Calculations on trigonal HgSe2Zn in P3m1 with PBEsol (remark: without LO-TO splitting) yield a top zone-centre optical mode of 207 cm-1. With MACE-MPA-0 (machine-learned potential), we obtain for tetragonal PdSiTi in P4/nmm (remark: without LO-TO splitting) a top zone-centre optical mode of 355 cm-1. With PBEsol, we obtain for tetragonal Al2CuRu in P4/mmm (remark: without LO-TO splitting) a top zone-centre optical mode of 414 cm-1. Calculations on HfZrCSi in P4/mmm with PBEsol (remark: without LO-TO splitting) yield a top zone-centre optical mode of 477 cm-1. As measured, SnTe (Fm-3m) has a zone-centre TO phonon of 3.2 meV (rock salt, 4 K). With PBEsol, we obtain for beta-SnTe (remark: doubtful; without LO-TO splitting) a top zone-centre optical mode of 27 cm-1. With MACE-MPA-0 (machine-learned potential), we obtain for AuAg2Sn in P-6m2 (remark: without LO-TO splitting) a top zone-centre optical mode of 137 cm-1. Calculations on TiTaW2 in P4mm with MACE-MPA-0 (machine-learned potential) (remark: without LO-TO splitting) yield a top zone-centre optical mode of 245 cm-1. Calculations on Heusler AlHfNi2 with PBEsol (remark: without LO-TO splitting) yield a top zone-centre optical mode of 287 cm-1.